First-principles data

DFT (PBEsol) gives interstitial Cu in CoSi2 (space group Fm-3m) (remark: not checked against measurements) a formation energy relative to the most stable Cu site in the extreme Co-rich limit, where a native defect has zero formation energy of 0.38 eV, a formation energy relative to the most stable Cu site in the extreme Si-rich limit, where a native defect has zero formation energy of 1.24 eV and a formation energy above that of the most favorable Cu site, for chemical potentials at the middle of their allowed range of 0.81 eV.
RPBE gives a substitutional copper impurity at the aluminum site in Ru2Al3 (space group I4/mmm, #139) (Al 2a site) (remark: not checked against measurements) a formation energy relative to the most stable Cu site in the extreme Ru-rich limit, where a native defect has zero formation energy of 0.42 eV, a formation energy relative to the most stable Cu site in the extreme Al-rich limit, where a native defect has zero formation energy of 2.32 eV and a formation energy above that of the most favorable Cu site, for chemical potentials at the middle of their allowed range of 0.59 eV.
DFT (PBEsol) predicts that Cu on Al's site in Al3Sc (space group Pm-3m) (remark: not checked against measurements) has a formation energy relative to the most stable Cu site in the extreme Al-rich limit, where a native defect has zero formation energy of 0.05 eV, a formation energy relative to the most stable Cu site in the extreme Sc-rich limit, where a native defect has zero formation energy of 0.00 eV and a formation energy above that of the most favorable Cu site, for chemical potentials at the middle of their allowed range of 0.00 eV.
r2SCAN meta-GGA predicts that a substitutional copper impurity at the silicon site in RuSi (space group Pm-3m, #221) (remark: not checked against measurements) has a formation energy relative to the most stable Cu site in the extreme Ru-rich limit, where a native defect has zero formation energy of 0.00 eV, a formation energy relative to the most stable Cu site in the extreme Si-rich limit, where a native defect has zero formation energy of 0.45 eV and a formation energy above that of the most favorable Cu site, for chemical potentials at the middle of their allowed range of 0.00 eV.